* MgSn3O4, sheet: DFT-PBE calculated E_gap 2.7 eV
* BiSb3Se6, nanosheet: PBEsol+D3(BJ) calculated E_gap 0.5 eV